Computed values

At the hybrid DFT (HSE06) level, a Zn$_{i}$ center in Al$_{7}$BN$_{8}$ (Cm) (atomically ordered alloy) (remark: this charge state isn't settled) shows a Zn–B nearest-neighbour bond length for charge -2 of 1.90 Å.